[r²SCAN] an In vacancy with added 2 H near the interface of amorphous Al2O3 on bixbyite In2O3(001), 3.7 Å into the bixbyite In2O3 from interface 1 (remark: one site in one model; not checked against measurements): passivation reaction energy (negative if exothermic) exchanging atoms with H2 molecules (Fermi level at mid-gap of bixbyite In2O3) = -5.60 eV
[HSE06] orthorhombic HfO2 (Pca2_1), C_O-F_O associate, S = 1/2 center of charge 0 and roughly C1 symmetry, on one O site coordinated by 3 Hf at 2.10 Å on average and another by 4 Hf at 2.18 Å on average (remark: this charge is never the stable one; the electron may be partly the host's own): net spin on all the C atoms = 0.68 electrons, net spin on all the F atoms = 0.00 electrons, net spin on all the Hf atoms = 0.12 electrons, net spin on all the O atoms = 0.20 electrons
[RPBE on r2SCAN geometries] orthorhombic TiSi2 (Cmcm), diffusion of interstitial Pt, b > c > a (remark: not checked against measurements): migration barrier (along [100]) = 2.48 eV, migration barrier (within the (010) plane) = 2.56 eV, upper bound on the migration barrier (in all three dimensions) = 3.50 eV, solution energy at the highest saddle (against bulk Pt) = 3.59 eV
[r2SCAN with semicore states] amorphous InGaO_x (In/Ga = 1/2), O atom (bonded to 3 Ga at 1.87 to 1.90 Å), quenched structure 6, no defects (remark: such values missed their lab check; a learned potential made the glass): quadrupole coupling C_Q of ¹⁷O = 6.92 MHz
[PBEsol on HSE06 geometries] GaAs, Ga_As-H_i associate, charge 0, spin 1/2, about Cs symmetry, nucleus: Ga with 4 As at 2.45 to 2.46 Å, 6.08 Å from the atom with the most spin (remark: the isotropic part lacks core polarization): isotropic ⁶⁹Ga hyperfine coupling a = 32.2 MHz, axial ⁶⁹Ga hyperfine coupling b (A∥ = a + 2b) = 6.57 MHz
[HSE06+D3(BJ)] S_O near the interface of monolayer MoS2 capped with amorphous HfO2, 1.4 Å deep in the a-HfO2 layer measured from interface 2, bonded to 3 Hf (remark: one site in one model; shallow levels aren't counted; includes a wider rearrangement of the stack; a more oxidized form may be more stable; its depth differs with its charge): stable charge with the Fermi level at the VBM of monolayer MoS2 = 6 e, stable charge with the Fermi level at the CBM of monolayer MoS2 = 0.00 e
[r²SCAN] amorphous InZnO_x (In/Zn = 1/2), In atom (bonded to 5 O; 3.57 Å from the defect) at an O vacancy holding one H (charge -1; as H on metal; the missing O was bonded to 2 In and 2 Zn; nearest metals Zn at 1.9 Å, In at 2.1 Å, Zn at 2.4 Å, In at 2.5 Å and Zn at 2.9 Å) (remark: such values missed their lab check, which had only other elements; a learned potential made the glass; it may ionize in a larger cell; metals trap two of the electrons, and in HSE06 such forms are almost never as stable as charge +1; includes a lasting rearrangement of the glass; the sign means little, as η is near 1): quadrupole coupling C_Q of ¹¹⁵In = 185 MHz, field-gradient asymmetry η = 0.96
[B3LYP-D4/C-PCM] the second intermediate in the aqueous cleavage of the Si-N bond of Si(NH2)(OH)2-N(SiH3)2 (a cluster model of silicon nitride) by two HF, 3 further explicit waters, etchant at 1 mol/L, its parts already together, associative path; at this point: adduct: Si-N distance (bond to the leaving group) = 1.837 Å
[ωB97M-V/SMD//B3LYP-D4] cleavage of the Si-N bond in Si(NH2)3-NHSiH3 (Si3N4 cluster model) by aqueous HF in the presence of H3PO4, microsolvated by 3 additional H2O, c(preassociated etchant) = 1 mol/L, associative path (remark: this method missed its lab check; probably overstates the barrier, as another protonated group would leave first; a deeper minimum may come first, from which it would be higher; ωB97M-V's Si-N barriers are far below those from measured etch rates): Gibbs energy barrier at 25 °C (largest rise from the reactants or any minimum reached first) = 50.7 kJ/mol, log10 of the Eyring rate per bond in s⁻¹ (25 °C, 1 mol/L of preassociated etchant) = 3.9
[r²SCAN] amorphous InGaO_x (In/Ga = 1/5), Ga atom (bonded to 4 O; 3.92 Å from the defect) at interstitial H (charge -1; as H on metal; nearest metals Ga at 1.7 Å, Ga at 1.8 Å, Ga at 2.7 Å, Ga at 3.2 Å and Ga at 3.2 Å) (remark: such values missed their lab check; a learned potential made the glass; usually not the lowest form at this charge): quadrupole coupling C_Q of ⁷¹Ga = -19.1 MHz, field-gradient asymmetry η = 0.46
[PBEsol on HSE06 geometries] alpha-Al2O3 (R-3c), C_Al-Ga_Al associate, charge +2, spin 1/2, about C1 symmetry, nucleus: Al with 5 O at 1.80 to 1.94 Å, 1.88 Å from the atom with the most spin (remark: the isotropic part lacks core polarization): isotropic ²⁷Al hyperfine coupling a = -14.9 MHz, axial ²⁷Al hyperfine coupling b (A∥ = a + 2b) = 0.80 MHz
[LAK ΔSCF on r2SCAN geometries] amorphous In-Ga-Zn oxide (In:Ga:Zn = 2:1:2), O atom (neighbours Zn at 1.88 Å (which has 4 O), Zn at 1.88 Å (4 O), In at 2.03 Å (5 O); 2.48 Å from the defect) at interstitial H (charge -1; as H on metal; nearest metals In at 1.8 Å, In at 2.0 Å, Zn at 2.4 Å, Zn at 2.7 Å and In at 3.2 Å) (remark: not checked against measurements; a learned potential made the glass; usually not the lowest form at this charge; without the cell's charged background, about 0.2 eV higher per unit of positive charge): core-level O 1s binding-energy shift (relative to its element's mean in the defect-free film) = -0.79 eV
[HISS] an O vacancy with added Cl near the interface of amorphous HfO2 on amorphous InGaZnO4, 5.7 Å into the amorphous HfO2 from interface 1 (remark: one site in one model; a lower structure may be missing; includes a wider rearrangement of the stack; not checked against measurements): binding energy (positive if bound) relative to a free Cl atom (Fermi level at the CBM of amorphous InGaZnO4) = 2.57 eV
[r²SCAN] amorphous In-Zn oxide (In:Zn = 2:1), O atom (bonded to 4 In; 2.78 Å from the defect) at an O vacancy holding two H (charge 0; as two H on metals; the missing O was bonded to 4 In; nearest metals In at 1.9 Å, In at 2.1 Å, In at 2.4 Å, In at 2.6 Å and In at 3.4 Å) (remark: not checked against measurements; a learned potential made the glass; with the core hole its sign may differ): initial-state O 1s binding-energy shift (relative to its element's mean in the defect-free film) = 0.28 eV, initial-state O 1s binding-energy shift (relative to the same atom without the defect) = 0.03 eV
[HSE06] tetragonal TiSrO3, Ni_Ti defect, spin-1/2 center with charge -1 and roughly C1 symmetry (remark: some of the distortion may be the host's own): net spin on all the Ni atoms = 0.94 electrons, net spin on all the O atoms = 0.02 electrons, net spin on all the Sr atoms = 0.00 electrons, net spin on all the Ti atoms = 0.04 electrons
[r²SCAN] amorphous In-Ga-Zn-O (In:Ga:Zn = 2:1:3), 12 non-hydroxyl O atoms (those within 4 Å of the defect) at interstitial H (charge +1; as a hydroxyl; nearest metals Ga at 2.4 Å, In at 2.5 Å, Zn at 2.6 Å, Zn at 2.7 Å and In at 3.2 Å) (remark: not checked against measurements; a learned potential made the glass; includes a lasting rearrangement of the glass; without the cell's charged background, about 0.2 eV higher per unit of positive charge): mean initial-state O 1s binding-energy shift (relative to the same atoms without the defect) = 0.10 eV
[LC-ωPBE-D3(BJ)/SMD//B3LYP-D4] Si(OH)3-Si(OH)3 + F⁻ in water, Si-Si bond cleavage (cluster model of silicon), 3 extra explicit H2O, [etchant] = 1 M, associative pathway (remark: this method missed its lab check): Gibbs energy of the reactant complex relative to the separated reactants (25 °C) = 6.8 kJ/mol, Gibbs energy of the first transition state relative to the separated reactants (Si-F forms, 25 °C) = 35.7 kJ/mol, Gibbs energy of the first intermediate relative to the separated reactants (adduct, 25 °C) = 29.8 kJ/mol, Gibbs energy of the second transition state relative to the separated reactants (Si-Si breaks, 25 °C) = 92.3 kJ/mol, Gibbs energy of the second intermediate relative to the separated reactants (with the bond broken and a new group on the center, 25 °C) = 70.7 kJ/mol, Gibbs energy of the product complex relative to the separated reactants (25 °C) = -101.3 kJ/mol
[rev-vdW-DF2] conversion of the ring species cyclo[CH2CH2CH2CH2CH2CH2CHCH]* to cyclo[CH2CH2CH2CHCH2CH2CHCH]* with release of H* onto Rh(100) (remark: not checked against measurements): reaction energy (each species adsorbed separately) = 0.10 eV
[rev-vdW-DF2] Pt(111) surface reaction cyclo[CH2CH2CH2CHCHCH]* → 1,3-cyclohexadiene* + H*, chd: 1,3-cyclohexadiene (remark: not checked against measurements): reaction energy (each species adsorbed separately) = -0.15 eV
[r²SCAN] amorphous In-Ga-Zn-O (In:Ga:Zn = 1:4:1), O atom (bonded to 1 In, 2 Ga and 1 Zn; 3.99 Å from the defect) at an O vacancy (charge 0; the missing O was bonded to 3 In and 1 Ga; nearest metals Ga at 1.6 Å, In at 1.8 Å, In at 2.6 Å, In at 2.7 Å and Ga at 3.2 Å) (remark: such values missed their lab check; a learned potential made the glass): quadrupole coupling C_Q of ¹⁷O = 2.53 MHz, field-gradient asymmetry η = 0.47
[PBEsol ΔSCF on r2SCAN+rVV10 geometries] (0001)-oriented β-Si3N4 with surface concentrations of 6.0 × 10¹⁴ NH2/cm² and 6.0 × 10¹⁴ NH/cm², O atom (bonded to C and Ti; accepting an H bond from N; one of 4 alike) of intact adsorbed Ti(OMe)4, coverage = 0.67/nm2 (remark: its lab check passed, but had no case like this): core-level O 1s binding energy (from the vacuum level of the adsorbate-free surface, calibrated to one measured line) = 535.35 eV
[LAK on r2SCAN geometries] amorphous In-Ga-Zn oxide (In:Ga:Zn = 1:2:1), Ga atom (bonded to 5 O; 3.66 Å from the defect) at an O vacancy (charge +2; the missing O was bonded to 2 In, 1 Ga and 1 Zn; nearest metals In at 2.3 Å, In at 2.5 Å, Ga at 2.5 Å, Zn at 2.5 Å and In at 3.3 Å) (remark: such values missed their lab check; a learned potential made the glass): quadrupole coupling C_Q of ⁷¹Ga = 13.1 MHz
[ωB97M-V/SMD//B3LYP-D4] second transition state in the aqueous oxidation of the Si-Si bond of Si(OH)3-SiH(SiH3)2 (a cluster model of silicon) by peracetic acid, 3 further explicit waters, etchant at 1 mol/L, multistep oxidation; at this point: H transfer: Si-Si Wiberg bond order (bond to the leaving group) = 0.83, intrinsic atomic orbital charge on the central Si = 1.53 e, intrinsic atomic orbital charge on the leaving Si = -0.07 e
[DD-r2SCAN] diamond cubic Si (Fd-3m), Sb on Si's site next to interstitial C, in its lowest form at each charge: transition level above valence band (+1/0) = 0.57 eV, pressure coefficient of the transition level's height above the valence band (+1/0) = -11 meV/GPa, pressure coefficient of the transition level's depth below the conduction band (+1/0) = -6 meV/GPa